Computed values

[DFT-LDA] monoclinic ordered W0.5Mo0.5S2 [Cm], two-dimensional crystal, layer count 1: ΔH_f = -1.10 eV/atom
[PBE+D3(BJ)] Bi2Te3-type indium(III) telluride, two-dimensional crystal, thickness of 3 layers: cleavage energy = 0.53 J/m²
[DFT (PBE)] orthorhombic Ni3Fe(100) [Pmmn], 8.1 Å thick film: WF = 5.02 eV
[revPBE] trigonal Sr3ZrTiRuO9 [P3m1], lanthanum replacing strontium (site 2 of 3), with 16.7% lanthanum: density of states within about 0.4 eV of the Fermi energy = 0.212 states/eV per atom, spin polarization P close to the Fermi level = -68.71 %, total magnetic moment per cell = 2.984 μ_B, max. atomic spin moment m_s = 1.081 μ_B
[optB88-vdW] alpha-tin monoxide, two-dimensional crystal, thickness of 3 layers: E_vac − E_VBM = 4.41 eV; vs lab value: SnO (P4/nmm): ionisation energy = 4.65 eV (film, p-type, measured in air, photoelectron spectroscopy in air)
[MACE-MPA-0 (machine-learned potential)] arsenopyrite iron arsenic sulfide(001), 10.5 Å thick film: γ_surf = 1.19 J/m²
[DFT (PBE)] trigonal W2Ta(10-10) [P-3m1], 15.8 Å thick film: mean nearest-neighbour (NN) spacing = 2.695 angstrom, height difference between the highest and lowest nuclei in the film = 14.07 angstrom, minimum interatomic distance = 2.549 angstrom
[DFT (PBEsol)] ilmenite-type lithium tantalate(0001), 9.7 Å thick film: E_vac − E_VBM = 6.78 eV
[DFT (PBE)] trigonal Au2Cu [P-3m1], nickel replacing copper, 1 out of 9: density of states within about 0.4 eV of the Fermi energy = 0.372 states/eV per atom
[PW91] orthorhombic TiNiSi2(001) [Pmmn], 4.8 Å thick film: density of states within about 0.2 eV of the Fermi energy = 0.575 states/eV per atom
[MS2] cubic CaB6 (calcium hexaboride) [Pm-3m], (110) slab, 8.8 Å thick film (remark: doubtful: it includes the strain energy of another functional's geometry): γ_surf = 3.25 J/m²
[DFT (PBE)] hexagonal MgSnN2 (magnesium tin nitride) [P-6m2] (remark: doubtful): density of states within about 0.4 eV of the Fermi energy = 0.059 states/eV per atom
[optB88-vdW] monoclinic hafnium oxide(001), 7.8 Å thick film: γ_surf = 1.87 J/m²
[MACE-MPA-0 (machine-learned potential)] orthorhombic ordered Ge0.5Si0.5O2(100) [Pmn21], 5.6 Å thick film: γ_surf = 0.67 J/m²
[hybrid DFT (HSE06)] HfSSe, neutral Se-on-S antisite (site 1 of 3) in a sheet, 27-atom cell: calculated largest spacing between adjacent energy levels near the Fermi level = 1.365 eV, calculated electronic gap between occupied and empty levels = 1.365 eV
[DFT-LDA] monoclinic CrPS4 (chromium thiophosphate) [C2/m], two-dimensional crystal, thickness of 2 layers: electron affinity (EA) = 5.37 eV